Computed values

Calculations on a vacancy–P defect pair (Vac(Si)–P(Si)) in zinc-blende Si0.5Ge0.5 (chemically ordered alloy, total spin moment of 1 μ_B in the 0 charge state and 2 μ_B in the -1 charge state) with DD-r²SCAN (remark: the spin is unsure; the same atoms are lower as another defect; such barriers missed their lab check, and real ones can be far lower) yield a Marcus-theory energy barrier to hole capture, initial charge -1 of 0.27 eV.

With DD-r²SCAN, we obtain for a vacancy–Hf defect pair (Vac(Ga)–Hf(Ga)) in monoclinic Ga2O3 (4-fold O-coordinated Ga site (mean distance 1.84 Å) and 4-fold O-coordinated Ga site (mean distance 1.84 Å), total magnetic moment 1 μB for q = -1 and 0 μB for q = -2, metastable configuration for q = -2) (remark: it has rearranged away from the named sites; one charge is never the lowest (negative U); the host also self-traps holes; such barriers missed their lab check, and real ones can be far lower) a Marcus-theory energy barrier to hole capture, initial charge -2 of 0.50 eV.

Calculations on C on Si's site next to a vacancy of O in α-quartz SiO2 in P3221 (net spin 0 μB at charge +2 and 1 μB at charge +1, in a metastable form at charge +2) with r2SCAN (remark: one charge is never the lowest (negative U); the carrier changes its orbital on the way; one vibration describes it poorly; such barriers missed their lab check, and real ones can be far lower) yield an E_b (Marcus), electron capture, q = +2 of 0.42 eV, a classical hole capture barrier at charge +1 from the configuration coordinate diagram of 0.00 eV and a Marcus-theory energy barrier to hole capture, initial charge +1 of 0.01 eV.

With DD-r²SCAN, we obtain for a vacancy–Mg defect pair (Vac(In)–Mg(In)) in bixbyite In2O3 in Ia-3, No. 206 (In sites with 6 O ligands, mean bond length 2.18 Å, and 6 O ligands, mean bond length 2.19 Å, net spin moment 3 μB when the charge is +1 and 2 μB when it is 0) (remark: the same atoms are lower as another defect; the carrier changes its orbital on the way; the host also self-traps holes; such barriers missed their lab check, and real ones can be far lower) a Marcus-theory energy barrier to hole capture, initial charge 0 of 0.01 eV.

With r2SCAN, we obtain for a Mn–B defect pair (Mn(i)–B(Si)) in Si (spin-polarized, total moment 5 μB at charge state +1 and 4 μB at charge state 0) (remark: such barriers missed their lab check, and real ones can be far lower) an E_b (Marcus), electron capture, q = +1 of 0.45 eV, a classical hole capture barrier at charge 0 from the configuration coordinate diagram of 0.31 eV and a Marcus-theory energy barrier to hole capture, initial charge 0 of 0.36 eV.

Calculations on C at the La position (C(La)) in hexagonal La2O3 (total magnetic moment 1 μB for q = -2 and 2 μB for q = -3, metastable configuration at q = -3) with HSE06 (remark: it has rearranged away from the named sites; one charge is never the lowest (negative U); the same atoms are lower as another defect; from an extrapolated curve; such barriers missed their lab check, and real ones can be far lower) yield an E_b (Marcus), electron capture, q = -2 of 0.10 eV.

With r2SCAN, we obtain for an O interstitial defect (O(i)) in 4H-SiC (total magnetic moment 1 μB for q = +1 and 0 μB for q = 0, metastable configuration at q = 0) (remark: from an extrapolated curve; such barriers missed their lab check, and real ones can be far lower) a Marcus-theory energy barrier to hole capture, initial charge 0 of 0.17 eV.

With HSE06, we obtain for Li on Ga's site next to Sc on Ga's site in wurtzite GaN in P63mc (net spin 2 μB at charge 0 and 1 μB at charge -1) (remark: the spin is unsure; the carrier changes its orbital on the way; from an extrapolated curve; such barriers missed their lab check, and real ones can be far lower) an E_b (Marcus), electron capture, q = 0 of 1.74 eV, a classical hole capture barrier at charge -1 from the configuration coordinate diagram of 0.01 eV and a Marcus-theory energy barrier to hole capture, initial charge -1 of 0.00 eV.

Calculations on a H–C defect pair (H(i)–C(O)) in ordered Hf0.5Zr0.5O2 in Pc, No. 7 (at an O site coordinated by 2 Hf and 2 Zr (mean distance 2.19 Å), magnetic moment 1 μB in charge state -2 and 0 μB in charge state -3, metastable configuration in charge state -2) with DD-r²SCAN (remark: one charge is never the lowest (negative U); the host also self-traps holes; such barriers missed their lab check, and real ones can be far lower) yield a Marcus-theory energy barrier to hole capture, initial charge -3 of 1.44 eV.

With HISS, we obtain for C at the O position (C(O)) in monoclinic ZrO2 in P2_1/c, No. 14 (on O bonded to 4 Zr at 2.21 Å on average, magnetization 1 μB per cell at charge -1 and 0 μB per cell at charge -2) (remark: one charge is never the lowest (negative U); the host also self-traps holes; such barriers missed their lab check, and real ones can be far lower) a Marcus-theory energy barrier to hole capture, initial charge -2 of 1.53 eV.

With HSE06, we obtain for a vacancy–S defect pair (Vac(O)–S(O)) in monoclinic HfO2 in P2_1/c, No. 14 (3-fold Hf-coordinated O site (mean distance 2.08 Å) and 3-fold Hf-coordinated O site (mean distance 2.08 Å), total magnetic moment 0 μB for q = +2 and 1 μB for q = +1, metastable configuration for q = +1) (remark: it has rearranged away from the named sites; such barriers missed their lab check, and real ones can be far lower) an E_b (Marcus), electron capture, q = +2 of 0.02 eV.

Calculations on Ag at the Ga position (Ag(Ga)) in Ga1 P1 (spin-polarized, total moment 2 μB at charge state 0 and 1 μB at charge state -1) with HISS (remark: the spin is unsure; such barriers missed their lab check, and real ones can be far lower) yield a Marcus-theory energy barrier to hole capture, initial charge -1 of 0.27 eV.